Simulation summary

PbFe₂HfO₆ (Pmn2₁, #31), (010)-oriented surface, 11.1 Å thick film; MS-B86bl (remark: not the ground state); E_vac − E_CBM 4.63 eV
AsSe₂ (C2/m, #12), sheet, 1-layer; r2SCAN+D3(BJ); E_vac − E_CBM 4.09 eV
AuGaTe₃ (P1̄, #2), (010)-oriented surface, 12.8 Å thick film; HSE06; E_vac − E_CBM 4.48 eV
MgCdZn2Se4 (Cm), (010) surface, 4.1 Å film; r²SCAN; E_vac − E_CBM 3.31 eV
SrCa4S5 (C2/m), (100) surface, 17.5 Å film; LDA; E_vac − E_CBM 3.28 eV
YSO (Cmce, #64), (110)-oriented surface, 5.1 Å thick film; LDA; E_vac − E_CBM 2.64 eV
Ge₂BiSb₃Te₈ (Pm, #6), sheet, 1-layer; r2SCAN+rVV10 (remark: doubtful); E_vac − E_CBM 4.73 eV
Rb₃TaSe₂Po₂ (Fmm2, #42), (110)-oriented surface, 12.7 Å thick film; HSE06; E_vac − E_CBM 2.95 eV
ordered Mg₀.₅Zn₀.₅S (Pnma, #62), (010)-oriented surface, 3.7 Å thick film; LDA (remark: doubtful: the cells may differ in a second way, such as a distortion that only some of them made, so their differences needn't come from the stated change); E_vac − E_CBM 3.36 eV
Rb₂VCl₃F (Immm, #71), (100)-oriented surface, 4.2 Å thick film; HSE06 (remark: not the ground state); E_vac − E_CBM 1.25 eV
strontium zinc oxide (Pnma, #62), (100)-oriented surface, 14.5 Å thick film; HSE03 (remark: doubtful: the cells may differ in a second way, such as a distortion that only some of them made, so their differences needn't come from the stated change); E_vac − E_CBM 3.63 eV
InGaSe3 (C2/m), sheet, 1 layer; r2SCAN+D3(BJ); E_vac − E_CBM 4.81 eV